Calculated properties

Task: estimate the HSE06 result for Al$_2$AgSe$_4$ [I$\bar{4}$].
Answer: magnitude of the largest Ag magnetic moment within atomic spheres 0.15 μ_B and magnitude of the largest Se magnetic moment within atomic spheres 0.12 μ_B

Q: What does HSE06 give for SnPtCoO$_6$ [P4$_2$nm]?
A: The magnitude of the largest Co magnetic moment within atomic spheres is 3.10 μ_B, the magnitude of the largest Pt magnetic moment within atomic spheres is 0.32 μ_B and the magnitude of the largest O magnetic moment within atomic spheres is 0.27 μ_B.

Q: What does HSE06 give for CrMg$_2$LaN$_4$ [Pmn2$_1$]?
A: The magnitude of the largest Cr magnetic moment within atomic spheres is 0.87 μ_B.

Task: estimate the HSE06 result for Y3CoO6 [Cmc21].
Answer: magnitude of the largest Co magnetic moment within atomic spheres 2.86 μ_B and magnitude of the largest O magnetic moment within atomic spheres 0.23 μ_B

Task: estimate the HSE06 result for ScNiLa$_2$Se$_5$ [Cmc2$_1$].
Answer: magnitude of the largest Ni magnetic moment within atomic spheres 0.91 μ_B

Q: What does HSE06 give for RbCe(SO$_4$)$_2$·H$_2$O [P2$_1$/c]?
A: The magnitude of the largest Ce magnetic moment within atomic spheres is 0.95 μ_B.

Q: What does HSE06 give for Cr$_2$InCaO$_8$ [I$\bar{4}$m2]?
A: The magnitude of the largest Cr magnetic moment within atomic spheres is 0.77 μ_B.

As measured, RbFeBr3 (P63cm) has an ordered moment of 2.7 μB (powder, for Fe, 1.7 K, collinear model, one-third of Fe moments zero, neutron diffraction).
Task: estimate the HSE06 result for RbFeBr3 [C2/c].
Answer: magnitude of the largest Fe magnetic moment within atomic spheres 3.62 μ_B